hexagonal ZnO(101̄0) on an α-CdP₂(100) substrate, coincidence cell 3
functional: r2SCAN+rVV10 with HSE06 band edges
valence band step from CdP₂ to ZnO: -1.75 eV
conduction band step from CdP₂ to ZnO: -1.34 eV

C40 NbGe₂(101̄0)/fcc Ag(110), coincidence cell 2
functional: r2SCAN+rVV10
work of separation: 2.35 J m-2
shortest nearest-neighbor distance across the interface: 2.68 angstrom
contact potential V_c: -0.380 eV

Pm-3m RbCaF3(100) on Fm-3m CsH(100)
functional: r2SCAN+rVV10
work of separation: 0.932 J m-2
shortest nearest-neighbor distance across the interface: 2.29 angstrom
interface dipole Δ: 0.122 eV

Rh(111) on Ti-ended PbTiO3(100) (tetragonal perovskite structure)
functional: r2SCAN+rVV10 with HSE06 band edges
electron barrier height: 1.12 eV

Ni(111) deposited on CaMoO₄(001)
functional: r2SCAN+rVV10
interface spacing: 1.53 angstrom

tetragonal CdZnTe₂(100) [zincblende (110)] on a cubic SrTiO₃(110) substrate
functional: r2SCAN+rVV10 with HSE06 band edges
valence band step from SrTiO₃ to CdZnTe₂: 2.37 eV
conduction band step from SrTiO₃ to CdZnTe₂: 0.561 eV

P63/mmc SrIn2P2(0001) on F-43m GaAs(111)A, fit 2
functional: r2SCAN+rVV10
shortest nearest-neighbor distance across the interface: 2.66 angstrom

monolayer MoS₂ stacked on monolayer ZrS₂
functional: r2SCAN+rVV10 with HSE06 band edges
conduction band step from ZrS₂ to MoS₂: 0.838 eV

Na(110) on LaScO3(100) (orthorhombic perovskite structure)
functional: r2SCAN+rVV10
interface spacing: 1.98 angstrom

beta-NaFeO2-type zinc germanium nitride
functional: HSE06
hole Fermi surface complexity factor (HSE06): 1.4
HSE06 hole effective mass along the lightest direction: 0.75 m0
HSE06 hole effective mass along the heaviest direction: 2.17 m0
minimum same-k energy spacing between the topmost valence band and the next near the valence band maximum in HSE06: 0.02 eV
assured p-type complexity factor at the HSE06 level: 1.4
assured hole density-of-states effective mass (HSE06): 1.57 m0

hexagonal Hf(0001)/trigonal BaMg₂Bi₂(0001)
functional: r2SCAN+rVV10
shortest nearest-neighbor distance across the interface: 2.98 angstrom
interface dipole Δ: 1.66 eV

orthorhombic SrZrO₃(001) on a perovskite LaLuO₃(100) substrate
functional: r2SCAN+rVV10 with HSE06 band edges
valence band step from LaLuO₃ to SrZrO₃: -0.352 eV
conduction band step from LaLuO₃ to SrZrO₃: -1.60 eV

monolayer Mg(OH)₂ stacked on monolayer SbI₃
functional: r2SCAN+rVV10 with HSE06 band edges
remark: this method failed a lab check: barrier for holes
valence band step from Mg(OH)₂ to SbI₃: -0.746 eV

trigonal TiTe₂(0001)/trigonal Te(101̄0)
functional: r2SCAN+rVV10
shortest nearest-neighbor distance across the interface: 3.46 angstrom
interface dipole Δ: 0.294 eV

P-3m1 Mg3Nb6O11(0001) on P63/mmc MoTe2(0001)
functional: r2SCAN+rVV10 with HSE06 band edges
valence band step from MoTe₂ to Mg₃Nb₆O₁₁: 0.619 eV
conduction band step from MoTe₂ to Mg₃Nb₆O₁₁: 0.592 eV

Cr(110) deposited on SrMoO₄(001)
functional: r2SCAN+rVV10
remark: this method failed a lab check: a work of adhesion's change between two substrates
contact angle: 121 °